DFT results

OFR2 gives Ir2Ga5 (C2/c) an electronic density of states near the Fermi level (within about 0.4 eV) of 0.183 states/eV per atom.

DFT (PBEsol) gives K₃InH₂F₄ (C2/m, No. 12) a lowest Γ-point phonon frequency excluding acoustic modes (imaginary reported as negative) of 78.31 1/cm, an average electronic part of the relative permittivity of 2.284 and a directionally averaged long-wavelength refractive index of 1.511.

optB88-vdW gives LaIrSi₂ (Cmcm, No. 63) (remark: doubtful: it includes the strain energy of another functional's geometry) a formation enthalpy of -0.91 eV per atom.

DFT-LDA gives Mn₂PtPdNi₄ (Pmm2, No. 25) (remark: doubtful: it includes the strain energy of another functional's geometry) a formation enthalpy of -0.02 eV per atom.